{"compound": "Sr2PdO3", "space_group": "Pmm2", "system": "(111) surface", "method": "r²SCAN+rVV10", "remark": "may be polar", "surface energy σ [J/m^2]": 1.29}
{"compound": "tetragonal V₅B₆", "space_group": "I4₁/amd", "system": "(118) face", "method": "DFT (r2SCAN)", "surface energy σ [J/m^2]": 3.39}
{"compound": "monoclinic IrPd₂₁Ge₈Te₆", "space_group": "Cm", "system": "(001) face", "method": "DFT (r2SCAN)", "surface energy σ [J/m^2]": 0.33}
{"compound": "orthorhombic IrOsSbTeSeS", "space_group": "Pca2₁", "system": "(010) face", "method": "r²SCAN+rVV10", "surface energy σ [J/m^2]": 1.17}